Simulation summary

formula	case	functional	remark	result
gaseous TaCl4(NEt2)	name: tetrachloro(diethylamido)tantalum	G0W0@ωB97X-D3(BJ)//ωB97X-D3(BJ)	not checked against measurements	binding energy of occupied level 13, counted from the highest, with levels of like energy grouped 15.2 eV; binding energy of occupied level 14, counted from the highest, with levels of like energy grouped 15.4 eV; binding energy of occupied level 15, counted from the highest, with levels of like energy grouped 17.0 eV; binding energy of occupied level 16, counted from the highest, with levels of like energy grouped 17.5 eV; binding energy of occupied level 17, counted from the highest, with levels of like energy grouped 19.8 eV; binding energy of occupied level 18, counted from the highest, with levels of like energy grouped 21.8 eV
gaseous Hf(OMe)4(NCMe)	name: (acetonitrile)tetramethoxohafnium	G0W0@ωB97X-D3(BJ)//ωB97X-D3(BJ)	not checked against measurements	binding energy of occupied level 13, counted from the highest, with levels of like energy grouped 16.9 eV; binding energy of occupied level 14, counted from the highest, with levels of like energy grouped 18.2 eV; binding energy of occupied level 15, counted from the highest, with levels of like energy grouped 21.2 eV; binding energy of occupied level 16, counted from the highest, with levels of like energy grouped 25.8 eV; binding energy of occupied level 17, counted from the highest, with levels of like energy grouped 29.2 eV; binding energy of occupied level 18, counted from the highest, with levels of like energy grouped 29.6 eV
gaseous InMe2(PH3)	name: dimethyl(phosphine)indium	G0W0@ωB97X-D3(BJ)//ωB97X-D3(BJ)	not checked against measurements	binding energy of occupied level 13, counted from the highest, with levels of like energy grouped 21.8 eV; binding energy of occupied level 14, counted from the highest, with levels of like energy grouped 23.1 eV; binding energy of occupied level 15, counted from the highest, with levels of like energy grouped 23.3 eV
gaseous W(C2Me2)(CO)4	name: (2-butyne)tetracarbonyltungsten	G0W0@ωB97X-D3(BJ)//ωB97X-D3(BJ)	not checked against measurements	binding energy of occupied level 13, counted from the highest, with levels of like energy grouped 15.3 eV; binding energy of occupied level 14, counted from the highest, with levels of like energy grouped 15.9 eV; binding energy of occupied level 15, counted from the highest, with levels of like energy grouped 16.5 eV; binding energy of occupied level 16, counted from the highest, with levels of like energy grouped 16.6 eV; binding energy of occupied level 17, counted from the highest, with levels of like energy grouped 18.3 eV; binding energy of occupied level 18, counted from the highest, with levels of like energy grouped 18.8 eV
gaseous MoOCl3	name: trichlorooxomolybdenum	G0W0@ωB97X-D3(BJ)//ωB97X-D3(BJ)	not checked against measurements	binding energy of occupied level 13, counted from the highest, with levels of like energy grouped 15.2 eV; binding energy of occupied level 14, counted from the highest, with levels of like energy grouped 25.3 eV; binding energy of occupied level 15, counted from the highest, with levels of like energy grouped 29.2 eV
gaseous IrMeF	name: fluoro(methyl)iridium	G0W0@ωB97X-D3(BJ)//ωB97X-D3(BJ)	not checked against measurements; a ground state's spin is unsure	binding energy of occupied level 13, counted from the highest, with levels of like energy grouped 16.6 eV; binding energy of occupied level 14, counted from the highest, with levels of like energy grouped 23.6 eV; binding energy of occupied level 15, counted from the highest, with levels of like energy grouped 34.6 eV
gaseous Hmmp	name: 1-methoxy-2-methyl-2-propanol	G0W0@ωB97X-D3(BJ)//ωB97X-D3(BJ)	-	binding energy of occupied level 13, counted from the highest, with levels of like energy grouped 19.0 eV
gaseous Ir(CO)(NO)	name: carbonyl(nitrosyl)iridium	G0W0@ωB97X-D3(BJ)//ωB97X-D3(BJ)	not checked against measurements	binding energy of occupied level 13, counted from the highest, with levels of like energy grouped 36.8 eV